Calculated properties

* adsorbate-free W(110), band of the C-C stretch of CH3 bonded to C (mixed with the C-C stretch of C bonded to three C and Ru; the lower in wavenumber of 2 such; one mode per cell) at the reacting site after the step Ru(dmbd)(CO)3 → Ru(dmbd)(CO)2* + CO* (dmbd = 2,3-dimethylbutadiene), 1.1 nm² cell: r²SCAN+rVV10 (remark: not checked against measurements; the product may have lower forms) infrared intensity I⊥ (per cell, field perpendicular to the surface plane) 1.3 km/mol
* H-terminated Si(110) (one H per surface Si atom), etch step (*Si)(*SiH)2Si• + XeF2(g) → (*Si)(*SiH)2SiF + XeF(g) (the dangling bond taking F from XeF2), 1.25 nm² cell: r²SCAN+rVV10 (remark: this method missed its lab check on barriers; a barrierless path may exist; other bonds change too; semilocal DFT tends to lower or remove radicals' barriers) ΔE‡_rev (adsorbed products → TS) 5.91 eV, max(E_later − E_earlier) over all pairs of states on the reaction pathway, desorption included 2.92 eV
* H-terminated Ge(111), reaction GeH3SiH3(g) + H* → SiH3* + GeH4(g) (exchange with a surface group; the two bonds swap partners) at a surface Ge atom, 1.25 nm² cell: ωB97M-V//r²SCAN+rVV10 with a CCSD(T) cluster correction (remark: not checked against measurements) activation barrier relative to the adsorbed state 2.49 eV, TS energy vs. separated reactants 2.22 eV, ΔE‡_rev (adsorbed products) 2.73 eV, max(Ej − Ei) over all states i and later states j of the reaction path, including the desorbed state 2.49 eV
* α-cristobalite SiO2(101) with 4.9 single silanols per nm², reaction O-W(NtBu)2(NMe2)* + NH3 → O-W(NtBu)(NH2)(NHtBu)(NMe2)* (addition across a double bond; following O-H* + W(NtBu)2(NMe2)2 → O-W(NtBu)2(NMe2)* + HNMe2; the grafted W is bonded to one O of the surface), 1.63 nm² cell: transition-state theory on HSE06-D3(BJ)//r²SCAN+rVV10 (remark: not checked against measurements) log10 of the reaction rate per free site (s⁻¹) from the gas phase at 1 Torr and 100 °C -10.6, log10 of the reaction rate per free site (s⁻¹) from the gas phase at 1 Torr and 200 °C -7.9, log10 of the reaction rate per free site (s⁻¹) from the gas phase at 1 Torr and 300 °C -6.2, log10 of the reaction rate per free site (s⁻¹) from the gas phase at 1 Torr and 400 °C -4.9
* Rh in Fm3̄m, kink in a step parallel to the [011] direction on the (100) facet, unreconstructed, from the vicinal (29 -5 3) surface with kinks 10.7 Å apart and terraces 9.7 Å wide: LDA on rescaled PBEsol geometries (remark: the same calculation in r2SCAN+rVV10 missed its lab check; not converged with the slab's thickness or the k-mesh) kink creation energy 247 meV, average distance between independent, thermally generated kinks as estimated at 25 °C 2000 nm, average distance between independent, thermally generated kinks as estimated at 200 °C 57 nm, average distance between independent, thermally generated kinks as estimated at 400 °C 9.6 nm
* amorphous 1:1:4 indium-gallium-zinc oxide, Zn atom (bonded to 4 O; to 5 O without the defect; 2.70 Å from the defect) at interstitial H (charge -1; as a hydroxyl; nearest metals Zn at 2.3 Å, Zn at 2.7 Å, Zn at 2.7 Å, Ga at 2.8 Å and In at 2.8 Å): LAK on r²SCAN geometries (remark: such values missed their lab check; a learned potential made the glass; metals trap two of the electrons, and in HSE06 such forms are almost never as stable as charge +1; includes a lasting rearrangement of the glass) electric quadrupole interaction constant C_Q(⁶⁷Zn) 24.8 MHz
* gas-phase reaction between Al(CH₃)₂Cl and SiHCl yielding the insertion product Al(SiHCl₂)(CH₃)₂: collision theory for hard spheres 5 Å across (remark: not checked against measurements; no saddle was found, and the real rate may be far lower; may be far slower at low pressure) log10 of an upper limit on the rate constant (cm³ molecule⁻¹ s⁻¹) at 100 °C in the high-pressure limit -9.4, log10 of an upper limit on the rate constant (cm³ molecule⁻¹ s⁻¹) at 200 °C in the high-pressure limit -9.4, log10 of an upper limit on the rate constant (cm³ molecule⁻¹ s⁻¹) at 300 °C in the high-pressure limit -9.4, log10 of an upper limit on the rate constant (cm³ molecule⁻¹ s⁻¹) at 400 °C in the high-pressure limit -9.3
* wurtzite AlN, As atom occupying an Al lattice site, charge -1, 1 unpaired electron, no free-carrier scattering, 1e20 defects/cm³, averaged over directions: HSE06 (partly with r²SCAN force constants) + T-matrix and Boltzmann transport (remark: the same calculation in r2SCAN missed its lab check on dopants that give free carriers; leaves out scattering by the defect's spin or reorientation; from a small supercell, whose images affect the defect strongly) lattice thermal conductivity κL at room temperature in the mass-only approximation for defect scattering 182 W/m·K
* Ru(10-10) with 1.1 F per nm² on its terrace, etch step *RuF3 + *F → RuF4(g) (the Ru is an adatom, and takes F from the terrace), 0.92 nm² cell: rev-vdW-DF2//r²SCAN+rVV10 (remark: not checked against measurements; its electronic state is in doubt; r2SCAN+rVV10's magnetism here may be an artefact; the open-shell product is less sure) product desorption energy 5.37 eV, desorption energy of the gas-phase product from its most stable adsorbed configuration found 5.51 eV
* β-Si3N4(0001) with 6.0 NH2 and 6.0 NH per nm², C atom (in a molecule with no bond to the surface; bonded to 3 H and C; one of 6 alike) of intact adsorbed W(NtBu)2(NMe2)2, coverage 0.67 per nm²: r²SCAN ΔSCF on r²SCAN+rVV10 geometries (remark: its lab check passed, but had no case like this) EB(C 1s) (adsorbate-free surface E_vac = 0, calibrated to one experimental line) 289.08 eV
* Ga_Hf point defect close to the interface of amorphous HfO₂ on amorphous In₃GaZn₂O₈, 1.9 Å into the amorphous HfO2 from interface 1, at a site bonded to 8 O: TASK (remark: one site in one model; includes a wider rearrangement of the stack; involves a charge at which the stack's own anions bond to each other; not converged with the cell's size; the same calculation in HSE06 missed its lab check) effective correlation energy U for defect charge q = 0 -0.56 eV
* bare monoclinic HfO2(-111), C atom (bonded to 2 O and C, and to O of the surface) of intact adsorbed EtCOOH, coverage 0.76 per nm²: r²SCAN ΔSCF on r²SCAN+rVV10 geometries (remark: not checked against measurements; at best metastable, as a reacted form is lower; a bond of the surface opens) C 1s XPS binding-energy shift relative to C bonded to 2 O and C in propionic acid vapor -0.70 eV, initial-state part of the C 1s shift (relative to C bonded to 2 O and C in gaseous EtCOOH) 1.32 eV, final-state (screening) part of the C 1s shift (relative to C bonded to 2 O and C in gaseous EtCOOH) -2.02 eV